Computed values

Formula  Space group  Case  Theory  Remark  Result  measured
TaAgInSn  Pmmm, no. 47  -  r2SCAN+SOC  -  electronic density of states near the Fermi level (within about 0.2 eV) 0.654 states/eV per atom; Fermi velocity averaged over the Fermi surface 4.073 10⁵ m/s  -
tetragonal SiS2  I-42d  -  DFT (r2SCAN)  -  calculated E_gap 3.54 eV  -
SrRuO3  I4/mcm  +0.5% biaxial strain in the (110) plane  TASK  -  magnetization M 0.42 Bohr magnetons per atom  unstrained SrRuO3 (GdFeO3-type orthorhombic perovskite, Pnma): saturation moment per atom 0.32 μB (approximate)
ordered SnS0.25Te0.75  R-3m, no. 166  [11-20] axis strained uniaxially by +2%  DFT (LDA)  -  atomic volume 28.6 Å^3/atom  -
SrNi  P63/mmc, no. 194  -  hybrid DFT (HSE06)  -  wavenumber of the lowest-lying optical phonon at the Brillouin zone centre (negative if imaginary) 35.50 1/cm  -
Ga2Te5  I4/m, no. 87  under +2.4% shear between [001] and [110]  DFT (r2SCAN)  without LO-TO splitting  ω_max(Γ) 233 1/cm  -
Pd4AgGaP  P4/mmm  -  DFT (r2SCAN)  -  atomic volume 15.2 Å^3/atom  -
K2O  Pnma  -  DFT-PBEsol  -  calculated minimum direct band gap 2.260 eV  -
BaAg2VS4  I222  -  DFT (r2SCAN)  without LO-TO splitting  ω_max(Γ) 420 1/cm  -
Cd3Zn3SeTe5  P3m1  at 1 GPa  PET-MAD-S 1.6 (machine-learned potential)  without LO-TO splitting  ω_max(Γ) 222 1/cm  -
ZnCd3O2S2  C2, no. 5  -  hybrid DFT (HSE06)  -  ΔHf -0.95 eV atom⁻¹  -
TiPtAu2  P4/mmm, no. 123  -  DFT-PBEsol  without LO-TO splitting  ω_max(Γ) 205 1/cm  -
Tl2ZnGeS4  I-42m, no. 121  -  PET-MAD-S 1.6 (machine-learned potential)  -  ΔHf -0.64 eV atom⁻¹  -
InGa2AlO6  P1  -  DFT (LDA)  doubtful: it includes the strain energy of another functional's geometry  alloy formation enthalpy from the R-3 parent compounds In3AlO6 and Ga3AlO6 24.83 meV per atom  -
LiTaSe3  R3c, no. 161  -  DFT (r2SCAN)  -  theoretical density 6.376 g/cm³; ⟨dNN⟩ 2.481 Å; lattice constant a 6.596 Å; c-axis lattice parameter 17.62 Å; Se-site bond length averaged over the 4 nearest neighbours 2.650 Å  -
Pt2AuIn  P4/mmm, no. 123  -  DFT (LDA)  -  electronic density of states near the Fermi level (within about 0.2 eV) 0.173 states/eV per atom; Fermi velocity averaged over the Fermi surface 5.117 10⁵ m/s  -
rutile VO2  P42/mnm  -  DFT (r2SCAN)  doubtful  wavenumber of the lowest-lying optical phonon at the Brillouin zone centre (negative if imaginary) -291.6 1/cm  -
Ta6AgAu3  Amm2, no. 38  -  DFT-PBEsol  -  calculated E_gap 0.00 eV  -
CuInSiS4  I-4, no. 82  -  MS0  -  ΔHf -0.59 eV atom⁻¹  -
Ti3Ag5  Amm2, no. 38  -  DFT (LDA)  -  calculated E_gap 0.00 eV  -
MgScCuSn  F-43m  -  BLYP  doubtful  electronic density of states near the Fermi level (within about 0.2 eV) 0.379 states/eV per atom; Fermi velocity averaged over the Fermi surface 4.356 10⁵ m/s  -
Ca3MnC4  C2/m  -  PBEsol+SOC  -  electronic density of states near the Fermi level (within about 0.2 eV) 0.424 states/eV per atom; maximum site-projected spin moment 2.443 μ_B; magnitude of the largest atomic orbital magnetic moment 0.023 μ_B  -
TaPt  Pmma, no. 51  -  DFT (r2SCAN)  -  λep 0.522; electron MFP at 300 K 5.134 nm  -
hexagonal Y2O3  P-3m1, no. 164  (0001) biaxial strain, ε = +0.8%  PET-MAD-S 1.6 (machine-learned potential)  -  strain energy 1.601 meV per atom; mean in-plane stress σ∥ (positive = tensile) 2.315 GPa  -